Calculated properties

Task: estimate the HSE06 result for V2CN [P-6m2].
Answer: density of states within about 0.2 eV of the Fermi level 0.432 states/eV per atom and mean Fermi velocity 5.332 10⁵ m/s

Task: estimate the PET-OMAD-S (machine-learned potential) result for PdTi5 [Cmmm, #65] (remark: without LO-TO splitting).
Answer: highest zone-center phonon frequency 270 cm⁻¹

Q: What does SevenNet-l3i5 (machine-learned potential) give for ZnBi2F8 [C2/m]?
A: The formation energy is -2.44 eV per atom.

Q: What does r2SCAN give for SnGe8C3 [Pmm2]?
A: The density of states within about 0.4 eV of the Fermi level is 0.164 states/eV per atom.

Q: What does HSE12 give for NaIF2 [P63/mmc, #194]?
A: The calculated smallest direct gap is 2.244 eV.

Q: What does MACE-MPA-0 (machine-learned potential) give for ZrBi2SrO6 [R-3, #148]?
A: The elastic constant C44 is 36.13 GPa, the Poisson's ratio (Hill average) is 0.277, the longitudinal speed of sound in a polycrystal is 4.330 km/s, the transverse speed of sound in a polycrystal is 2.406 km/s and the elastic Debye temperature is 310.9 K.

Task: estimate the r2SCAN result for PtGe2 [Pnnm, #58] ((001) biaxial strain, ε∥ = +2%, ε⊥ = 0).
Answer: mean distance to the nearest neighbour 2.556 Å, shortest distance from Ge to its first shell of neighbours 2.552 Å and longest distance from Ge to its first shell of neighbours 2.581 Å

Q: What does PBEsol give for NbTa2Si3C6 [P3m1, #156]?
A: The volume is 12.1 Å³ per atom.

Q: What does optB88-vdW give for Zn2RuCa [P4/mmm, #123]?
A: The volume is 17.4 Å³ per atom.

Q: What does PBEsol give for Mo2Ru4RhAl [R-3m]?
A: The volume is 14.0 Å³ per atom.

Task: estimate the HSE06 result for Ti2In2O7 [C2/m, #12] (-3% equibiaxial strain in (001)).
Answer: volume 13.3 Å³ per atom

Task: estimate the PET-OMAD-S (machine-learned potential) result for Ga2Te5 [I4/m] (+2.4% uniaxial strain along [001]).
Answer: volume 30.5 Å³ per atom